crystal & system & functional & remark & change in adsorption energy from the clean surface (positive if weaker) [eV] \\
\hline
MoO2Br2 adsorbed on the CH3-precovered Si-terminated Mo3Si(110) surface (7.4 CH3/nm²) & 1.35 nm² cell & r²SCAN+rVV10//rev-vdW-DF2 & the same calculation in rev-vdW-DF2 missed its lab check on clean surfaces; the surface itself rearranges; the layer rearranges into a higher form than its reference, and a lower one may exist; it may split as it lands; the layer has a lower arrangement that the search missed & 2.80 \\
ZnCl on Zn-precovered Ru(0001) (15.7 Zn/nm²) & 1.02 nm² cell & RPBE//rev-vdW-DF2 & the same calculation in rev-vdW-DF2 missed its lab check on clean surfaces; an adsorbed state may be short-lived & 0.76 \\
SiH3Cl adsorbed on the Co/Si-terminated (100) surface of CoSi at an acetylacetonate precoverage of 2.6 nm⁻² & 1.56 nm² cell, acac: acetylacetonate & optB88-vdW//rev-vdW-DF2 & the same calculation in rev-vdW-DF2 missed its lab check on clean surfaces; it may split as it lands; the clean surface's cell may differ in width & 0.93 \\
SiH3Cl on Si-terminated TaSi2(10-12) with 6.5 I atoms per nm² preadsorbed & 1.53 nm² cell & optB88-vdW//rev-vdW-DF2 & the same calculation in rev-vdW-DF2 missed its lab check on clean surfaces; the surface itself rearranges; an adsorbed state may be short-lived; it may split as it lands; it binds differently on the clean surface & 0.46 \\
(CH3)2NNH2 adsorbed on Mo(110) precovered with 1.1 PhMe per nm² & 1.75 nm² cell & RPBE//rev-vdW-DF2 & the same calculation in rev-vdW-DF2 missed its lab check on clean surfaces; the clean surface's cell may differ in width & 0.24 \\
adsorbed CO2 on Rh(211) with preadsorbed CO at 9.4 per nm² & 1.07 nm² cell & rev-vdW-DF2 & this method missed its lab check on clean surfaces; it binds differently on the clean surface & 0.50 \\
Si3H8 on Si-terminated NbSi2(10-12) with 6.5 Br atoms per nm² preadsorbed & 1.53 nm² cell & RPBE//rev-vdW-DF2 & the same calculation in rev-vdW-DF2 missed its lab check on clean surfaces; the surface itself rearranges; an adsorbed state may be short-lived; it may split as it lands; it binds differently on the clean surface & 0.46 \\
H2 on Al-terminated Al3Ta(110) with 15.8 Ta atoms per nm² preadsorbed & 1.4 nm² cell & r²SCAN+rVV10//rev-vdW-DF2 & the same calculation in rev-vdW-DF2 missed its lab check on clean surfaces; an adsorbed state may be short-lived; it may split as it lands; it binds differently on the clean surface & -0.42 \\
N2H4 adsorbed on a (211) iridium surface already carrying 1.6 ethylcyclopentadienyl ligands per square nanometer & 1.82 nm² cell & rev-vdW-DF2 & this method missed its lab check on clean surfaces; the clean surface's cell may differ in width & 0.44 \\
AlI3 adsorbed on Al/Ni-terminated NiAl(110) precovered with 8.5 CO per nm² & 0.94 nm² cell & RPBE//rev-vdW-DF2 & the same calculation in rev-vdW-DF2 missed its lab check on clean surfaces; it may split as it lands; it binds differently on the clean surface & 1.24 \\
SiH2Cl2 adsorbed on Ni-terminated δ-Ni2Si(100) (axes b < a < c) precovered with 22.9 Ni per nm² & 1.05 nm² cell & RPBE//rev-vdW-DF2 & the same calculation in rev-vdW-DF2 missed its lab check on clean surfaces; an adsorbed state may be short-lived; it may split as it lands; it binds differently on the clean surface & 0.99 \\
Ni/Si-terminated NiSi(111) precovered with 1.9 (EtCp) per nm², with SiH3SiH2SiH2 adsorbed & 1.54 nm² cell & RPBE//rev-vdW-DF2 & the same calculation in rev-vdW-DF2 missed its lab check on clean surfaces; the clean surface's cell may differ in width & 0.20 \\
Co(acac)2 adsorbed on Si-terminated CoSi2(111) precovered with 4.7 I per nm² & 1.49 nm² cell, acac: acetylacetonate & optB88-vdW//rev-vdW-DF2 & the same calculation in rev-vdW-DF2 missed its lab check on clean surfaces; it binds differently on the clean surface & 0.82 \\
Al(CH3)2Cl adsorbed on Al-terminated Al3Ti(110) precovered with 8.6 Br per nm² & 1.4 nm² cell & rev-vdW-DF2 & this method missed its lab check on clean surfaces; the surface itself rearranges; the layer rearranges into a lower form than its reference; an adsorbate has partly split; an adsorbed state may be short-lived; may include a further rebuilding of the surface; it binds differently on the clean surface & 0.77 \\
WO2Cl2 on Si-terminated tetragonal WSi2(112) with 8.0 preadsorbed Cl atoms per nm² & 1.24 nm² cell & rev-vdW-DF2 & this method missed its lab check on clean surfaces; the surface itself rearranges; the layer rearranges into a higher form than its reference, and a lower one may exist; an adsorbed state may be short-lived; it may split as it lands; the layer has a lower arrangement that the search missed; may include a further rebuilding of the surface & 2.26 \\
Al(CH3)2Cl on Al-terminated theta-phase CuAl2(001) with a preadsorbed iodine density of 6.8 × 10¹⁴ atoms/cm² & 1.46 nm² cell & optB88-vdW//rev-vdW-DF2 & the same calculation in rev-vdW-DF2 missed its lab check on clean surfaces; it binds differently on the clean surface & 0.69 \\
SiH3N(CH3)2 adsorbed on Si-terminated IrSi(011) (axes b < a < c) carrying 7.6 preadsorbed Si per nm² & 1.57 nm² cell & r²SCAN+rVV10//rev-vdW-DF2 & the same calculation in rev-vdW-DF2 missed its lab check on clean surfaces; a pose with a barely broken bond is lower; an adsorbed state may be short-lived; it may split as it lands & 0.65 \\
SiH3Cl adsorbed on Si-terminated MnP-type RhSi(011) (axes b < a < c) precovered with 8.8 Cl per nm² & 1.58 nm² cell & rev-vdW-DF2 & this method missed its lab check on clean surfaces; an adsorbed state may be short-lived; it binds differently on the clean surface & 0.34 \\
SiH3SiH2 adsorbed on Ru/Si-terminated CsCl-type RuSi(110) precovered with 12.3 O per nm² & 0.97 nm² cell & rev-vdW-DF2 & this method missed its lab check on clean surfaces; the surface itself rearranges; the layer rearranges into a lower form than its reference; a bond is so stretched that an adsorbate may be little more than its pieces; an adsorbed state may be short-lived; the search may have missed a lower arrangement of the layer; may include a further rebuilding of the surface; the clean surface was searched harder than the layer & 2.14 \\
Al(CH3CH(CH2)CH3)3 adsorbed on Al-terminated RuAl(100) precovered with 1.9 tmm per nm² & 1.61 nm² cell, tmm: trimethylenemethane & rev-vdW-DF2 & this method missed its lab check on clean surfaces; it binds differently on the clean surface & 0.76 \\
TiCpCl3 adsorbed on Si-terminated C54-TiSi2(111) precovered with 3.3 (Cp) per nm² & 1.82 nm² cell & rev-vdW-DF2 & this method missed its lab check on clean surfaces; the clean surface's cell may differ in width & -0.05 \\